Computed values

formula  case  theory  remark  result
unsupported (001) nanosheet comprising 12 cationic layers of t-Hf₀.₅Zr₀.₅O₂ (P42/nmc)  clean slab, Hf and Zr on alternating planes, indexed to a 3.6 × 3.6 × 5.2 Å bulk cell  r2SCAN+rVV10  not checked against measurements  vertical distance from cation layer 1 to cation layer 2, counted from the surface and averaged over the upper and lower faces 2.634 Å; vertical distance from cation layer 2 to cation layer 3, counted from the surface and averaged over the upper and lower faces 2.609 Å; vertical distance from cation layer 3 to cation layer 4, counted from the surface and averaged over the upper and lower faces 2.596 Å; vertical distance from cation layer 4 to cation layer 5, counted from the surface and averaged over the upper and lower faces 2.591 Å; vertical distance from cation layer 5 to cation layer 6, counted from the surface and averaged over the upper and lower faces 2.590 Å; vertical distance from cation layer 6 to cation layer 7, counted from the surface and averaged over the upper and lower faces 2.590 Å
a free-standing (211) film of 5 cation layers cut from antipolar orthorhombic (Pbca) HfO2  indexed on a 10.0 × 5.2 × 5.0 Å cell, at -3% biaxial strain, bare  r2SCAN+rVV10  not checked against measurements  vertical distance from cation layer 1 to cation layer 2, counted from the surface and averaged over the upper and lower faces 3.024 Å; vertical distance from cation layer 2 to cation layer 3, counted from the surface and averaged over the upper and lower faces 3.012 Å
a free-standing (001) film of 2 cation layers cut from polar orthorhombic (Pca21) ZrO2  polar axis c, with 1 × (OH⁻ added on the positive face and H⁺ added on the negative face) per 27 Å² cell  r2SCAN+rVV10  not checked against measurements; it may have no barrier to the lower form; only metastable  vertical distance from cation layer 1 to cation layer 2, counted from the surface with positive bound charge 2.387 Å